ωB97M-V//ωB97X-D3(BJ) predicts that the gas-phase dissociation Ti(SH)4⁻ → Ti(SH)3⁻ + SH (remark: not checked against measurements; unsure, as CCSD(T) disagrees) has a dissociation energy D_0 of 3.57 eV. r²SCAN-D4//ωB97X-D3(BJ) predicts that the gas-phase ion-pair formation e⁻ + Bi(NMe2)3 → Bi(NMe2)2⁺ + NMe2⁻ + e⁻ (remark: not checked against measurements) has a minimum energy thermochemically required for the reaction at 0 K of 7.38 eV. PBE0-D3(BJ) predicts that the gas-phase reaction SnH3(OtBu) → SnH3 + OtBu has a d(Sn-O) to the leaving ligand in the reactant of 1.969 angstrom, a total Wiberg-Mayer bond index to the leaving ligand of 0.73, an inverse compliance constant of the breaking bond of 310 N/m, a QTAIM charge of the leaving ligand in the reactant of -0.64 e and a De to unrelaxed fragments of 327 kJ/mol. DFT (r2SCAN) gives the intrinsic stacking fault on (111) in a random zinc-blende Al0.25In0.75As alloy (without segregation) (remark: this method missed its lab check) a stacking-fault energy γSF of 26.3 mJ/m².